{"compound": "C in place of one Si atom in the top plane of the Si/Ti-terminated C54-TiSi2(131) surface", "system": "lattice parameters a < b < c, C moves off the lattice site on relaxation", "method": "rev-vdW-DF2", "remark": "this method missed its lab check on pure metals", "reaction energy for C substitution on the Si site, consuming CH4(g) and producing 2 H2(g) and Si(s) [eV]": 2.78, "segregation energy relative to the equivalent site 4.6 Å below the surface (negative if this site is favored) [eV]": -1.30}
{"compound": "clean tungsten (110) surface", "system": "reaction BuPO3H2 → C4H10O3P* + H* (by C-H scission; BuPO3H2 = butylphosphonic acid), supercell area of 1.13 nm²", "method": "optB88-vdW//r²SCAN+rVV10", "remark": "not checked against measurements", "reaction energy to the adsorbed products relative to the separated reactants (annealed surface) [eV]": -2.15}
{"compound": "HfZrO4", "space_group": "Pc", "system": "N on O's site next to a vacancy of O, polar orthorhombic phase, Hf and Zr in alternate (001) planes, charge 0, spin 1/2, on the O site with 1 Hf and 2 Zr at a mean 2.11 Å and the O site with 2 Hf and 2 Zr at a mean 2.19 Å, about C1 symmetry, nucleus: Hf with 6 O at 2.06 to 2.27 Å and 1 N at 2.15 Å, 6.1 Å from the atom with the most spin", "method": "DD-PBE0 on HSE06 geometries", "Voronoi atomic spin population ρ [electrons]": 0.010}
{"compound": "stack of two identically oriented WS2 monolayers with an interlayer registry halfway between AbA BcB and AbA CaC", "system": "ε_biaxial = +4%, registry given bottom first, anions in caps", "method": "HSE06-D3(BJ) on r²SCAN+rVV10 geometries", "remark": "not checked against measurements; sensitive to the layer spacing, which this method didn't relax", "ΔE_tot w.r.t. AbA BcB stacking [meV per unit cell]": 27.49}
{"compound": "the gas-phase dissociative ionization e⁻ + WS → W + S⁺ + 2 e⁻", "method": "r²SCAN-D4//ωB97X-D3(BJ)", "remark": "not checked against measurements; includes a large, rough spin-orbit shift; a ground state's spin is unsure", "reaction threshold energy from thermochemistry at 0 K [eV]": 15.10}
{"compound": "gaseous Ti(SH)4", "system": "name: tetrakis(sulfanyl)titanium", "method": "ωB97M-V//ωB97X-D3(BJ)", "remark": "not checked against measurements; unsure, as CCSD(T) disagrees", "adiabatic EA [eV]": 2.70, "anion vertical detachment energy [eV]": 3.09}
{"compound": "fcc Pb", "system": "r2SCAN-relaxed structure", "method": "r²SCAN + spin-orbit coupling + Boltzmann transport with a constant mean free path", "remark": "not checked against measurements", "orbital contribution to the transverse MR ratio (3-axis avg., B·λ = 100 T·nm) [%]": 0.25, "orbital contribution to the transverse MR ratio (3-axis avg., B·λ = 1000 T·nm) [%]": 15, "orbital LMR at B × MFP = 100 T nm (mean of three axes) [%]": 0.17, "orbital LMR at B × MFP = 1000 T nm (mean of three axes) [%]": 12}
{"compound": "NH3 on clean Ru(0001)", "system": "molecular adsorption, coverage 0.99 nm⁻²", "method": "RPA@PBEsol//r²SCAN+rVV10", "remark": "this method missed its lab check", "ΔE_ads (negative means binding) [eV]": -1.08}